First-principles data

Task: estimate the PBE result for the trigonal Ga3AsSb2(11-20) surface [No. 156] (4.2 Å slab) (remark: doubtful: it includes the strain energy of another functional's geometry).
Answer: surface energy σ 0.3 J/m^2

Q: What does HSE03 give for a two-dimensional crystal of Sn2Pt2S3Se5?
A: The calculated bandgap energy is 2.0 eV.

Task: estimate the r²SCAN+D3(BJ) result for silicon replacing arsenic (Si_As) in thortveitite-type magnesium pyroarsenate (1 in every 6 substituted).
Answer: net spin magnetisation per cell 1 Bohr magnetons and largest local spin magnetic moment μ_spin 0.361 Bohr magnetons

Q: What does SevenNet-l3i5 (machine-learned potential) give for orthorhombic BaSrZr2O6 [No. 31]?
A: The polycrystalline shear modulus in the Voigt-Reuss-Hill approximation is 75.47 GPa, the E_Hill is 192.5 GPa, the highest Gamma-point phonon wavenumber of the calculated cell is 769.2 cm^-1, the enthalpy of mixing ΔH_mix from the Pnma end members SrZrO3 and BaZrO3 is 11.88 meV per atom, the ν (Hill average) is 0.276 and the longitudinal wave speed c_L in a polycrystal is 6.585 km/s.

When SnS2 (P-3m1) is measured, the ionisation energy is 6.44 eV (single crystal, 300 K, slight surface contamination, possible band bending, XPS).
Q: What does LDA give for a two-dimensional crystal of 4H-tin disulfide (N = 2 layers)?
A: The ionization potential (IP) is 6.9 eV.

Q: What does PBEsol give for the trigonal SnGe4C(11-20) surface [No. 156] (3.9 Å slab)?
A: The mean NN distance is 2.227 Å, the geometric slab thickness excluding atomic radii is 2.874 Å and the closest atom–atom distance is 1.870 Å.

Task: estimate the RPBE result for cubic Sc3AlN4 [No. 221].
Answer: formation energy from the elements -1.4 eV atom⁻¹

Q: What does PBE give for a neutral ruthenium antisite on the titanium site (Ru_Ti) in tetragonal TiNbRu2 [No. 123] (simulation box of 32 atoms)?
A: The mean outward NN displacement Δr around the defect is 0.106 Å and the maximum host-atom displacement Δr_max is 0.132 Å.

Task: estimate the PBE result for a neutral sulfur-site vacancy (V_S) in hexagonal TaMoS2Te2 [No. 187] (24-atom supercell, referenced to the pure elements) (remark: doubtful: it includes the strain energy of another functional's geometry).
Answer: E_f 2.8 eV

When VB2 (P6/mmm) is measured, the band gap is 0 eV (a metal, no gap).
Task: estimate the AM05 result for orthorhombic vanadium diboride (VB2) [No. 65].
Answer: calculated bandgap energy 0.0 eV

Task: estimate the LDA result for orthorhombic GeSiO4 [No. 65] (remark: doubtful: it includes the strain energy of another functional's geometry).
Answer: formation energy from the elements -2.5 eV atom⁻¹

Task: estimate the HSE06 result for the monoclinic TaVO5(010) surface [No. 11] (3.7 Å slab).
Answer: calculated bandgap energy 3.3 eV

Q: What does SevenNet-l3i5+D3(BJ) (machine-learned potential) give for a sheet of InGaSe2 [P63mc] (3 layers)?
A: The energy of cleavage is 0.3 J/m^2.

Q: What does PBE give for indium replacing germanium (In_Ge) (4-fold site) in monoclinic BaZrAl4Ge4 [No. 10] (In doping level: 25%)?
A: The average DOS within approximately ±0.4 eV of the Fermi level is 0.427 states/eV per atom.

Q: What does PBE give for cadmium replacing lithium (Cd_Li) in orthorhombic lithium zinc antimonide (LiZnSb) [No. 59] (+0.5% (100) epitaxial strain, dopant fraction 1/8)?
A: The substitution energy E_sub is 1.5 eV.

Task: estimate the PW91 result for the (110) surface of monoclinic copper diphosphide (CuP2) [No. 14] (10.6 Å slab).
Answer: WF 4.7 eV

Q: What does rev-vdW-DF2 give for a two-dimensional crystal of rhombohedral CdP2SnS6 [No. 148] (N = 2 layers)?
A: The energy of cleavage is 0.3 J/m^2.

Task: estimate the PBE result for monoclinic Ge2BiSbSe5 [No. 8].
Answer: effective mass of electrons 0.20 m_0

Q: What does PBEsol give for the zinc-blende aluminum arsenide(110) surface [No. 216] (16.1 Å slab)?
A: The mean NN distance is 2.449 Å, the geometric slab thickness excluding atomic radii is 14.54 Å and the closest atom–atom distance is 2.429 Å.

Task: estimate the r²SCAN result for the neutral lithium interstitial (Li_i) in 3C-aluminum nitride (Al-rich environment, 32 atoms per supercell).
Answer: E_f 2.7 eV

Task: estimate the PBE result for monoclinic Cu3In2AlO6 [No. 12].
Answer: unit-cell parameter a 15.00 Å, cell parameter along the b axis 3.169 Å, unit cell dimension c 6.803 Å, crystal density 5.888 g/cm³, mean NN distance 1.919 Å and conventional unit cell angle β 108.6 °

Experiment gives bulk BaTa2O6 (orthorhombic) a band gap of 4.1 eV.
Q: What does HSE06@PBE give for the (100) surface of BaTa2O6 [Pbam] (9.1 Å film)?
A: The calculated bandgap energy is 4.7 eV.

Q: What does r²SCAN give for the cubic LiPd2Sn(110) surface [No. 225] (9.0 Å slab)?
A: The WF is 4.3 eV.

Q: What does PBE give for the tetragonal lanthanum dicarbide(110) surface [No. 139] (11.2 Å slab)?
A: The surface energy σ is 0.5 J/m^2.